Calculated properties

[HSE06] monoclinic SiPN3 in P2_1: calculated least direct gap = 5.89 eV, density = 3.00 g/cm³, energy above competing phases = 15 meV/atom
[HSE06] monoclinic La3BiO6 in P2_1/m: calculated band gap = 4.06 eV
[r²SCAN0] triclinic Y8Al7SbO24 in P-1: calculated band gap = 4.68 eV
[LDA] NiSi2 in Fm-3m, (111) surface, no spin: work function = 4.73 eV; vs measured: NiSi2 (Fm-3m): work function 5.03 eV
[r2SCAN] (11-1) monoclinic Au2C3S3 surface in C2/m: surface energy = 0.16 J/m2
[r2SCAN] (110) cubic PdBi3 surface in Im-3: surface energy = 0.52 J/m2
[r2SCAN] (11-1) monoclinic La2NbO5 surface in C2/m: surface energy = 0.91 J/m2
[r2SCAN] (11-21) hexagonal SmAuCd surface in P-62m: surface energy = 1.02 J/m2
[r²SCAN+rVV10] orthorhombic Sr3Ag2Sn3 in Cmcm: bulk modulus = 46 GPa
[r²SCAN, harmonic] delafossite CuRhO2 in R-3m, element: Cu: root-mean-square displacement of Cu along one axis at 298 K by r2SCAN = 0.107 Å
[r2SCAN] (110) monoclinic BeGeAsP surface in Cc: surface energy = 1.06 J/m2
[RPBE] (11-20) trigonal Fe2Co3Ga surface in P-3m1: surface energy = 1.95 J/m2